DFT results

| formula | symmetry | case | theory | remark | result |
|---|---|---|---|---|---|
| HfO4Zr | #7 | chromium on the hafnium site, net spin 3 μB at charge -1 and 4 μB at charge -2 | DD-r2SCAN | such values missed their lab check | vertical transition energy for radiative electron capture, initial charge state -1 0.25 eV; vertical optical transition energy for electron ionization at q = -2 3.19 eV |
| monoclinic HfO2 | #14 | pair made of hydrogen in an interstitial position and niobium on the hafnium site, net spin 0 μB at charge +2 and 1 μB at charge +1, in a metastable form at charge +1 | DFT-r2SCAN | the pair isn't bound at some charges; such energies were too low in their lab check | vertical transition energy for radiative electron capture, initial charge state +2 0.79 eV; vertical optical transition energy for electron ionization at q = +1 2.47 eV |